DFT results

[HSE06+rVV10 on r2SCAN+rVV10 geometries] one Ag atom on a substrate-free 1T-SnS2 single layer with an isolated S vacancy in the upper atomic plane of S, binding site reached from above, in-plane periodic sheet, 47 atoms per cell excluding the adatom: highest filled level relative to the vacuum (on the atom's side) = -5.43 eV, lowest empty level relative to the vacuum (on the atom's side) = -4.92 eV
[HSE06+rVV10 on r2SCAN+rVV10 geometries] isolated Ni atom on a suspended pristine 1T-HfS2 monolayer, relaxed adsorbed position, 48 atoms per periodic cell of the sheet: highest filled level relative to the vacuum (on the atom's side) = -6.56 eV, lowest empty level relative to the vacuum (on the atom's side) = -4.86 eV